Computed values

[PET-MAD-S 1.6 (machine-learned potential)] rock-salt zirconium mononitride (Fm-3m, No. 225), under biaxial strain of -3% in the (001) plane: strain energy = 40.13 meV/atom, direction-averaged in-plane stress σip (positive for tension) = -19.17 GPa
[PBE+D3(BJ)] hexagonal ordered W0.5Mo0.5STe (P-6m2, No. 187), shear strain of +2.25% between the [11-20] and [0001] directions: strain energy = 0.825 meV/atom, shearing stress = 0.570 GPa
[PET-MAD-S 1.6 (machine-learned potential)] trigonal ordered Sn0.0625Ge0.5625Si0.375 (P3m1, No. 156), [0001] axis strained uniaxially by +0.5%: strain energy = 0.340 meV/atom, uniaxial stress (+ tensile, − compressive) = 0.820 GPa
[Tersoff (force field)] trigonal ordered Si0.5Ge0.5 (P-3m1, No. 164), [0001] axis strained uniaxially by -3%: strain energy = 10.02 meV/atom, uniaxial stress (+ tensile, − compressive) = -5.048 GPa
[PET-OMat-S (machine-learned potential)] monoclinic Ga3In4P6As (Cm, No. 8), shear strain of +2.25% between the [010] and [100] directions: strain energy = 1.751 meV/atom, shearing stress = 1.030 GPa
[GGA-PBEsol] GaAl4As5 (R3m), +1.2% uniaxial strain along [0001]: strain energy = 1.256 meV/atom, uniaxial stress (+ tensile, − compressive) = 1.499 GPa
[r2SCAN meta-GGA] half-Heusler TiCoSb (F-43m), +1.2% uniaxial strain along [110]: strain energy = 1.520 meV/atom, uniaxial stress (+ tensile, − compressive) = 2.430 GPa
[GGA-PBE] trigonal ordered Ga0.5Al0.5N (P3m1, No. 156), under biaxial strain of +1% in the (0001) plane: strain energy = 2.817 meV/atom, direction-averaged in-plane stress σip (positive for tension) = 4.098 GPa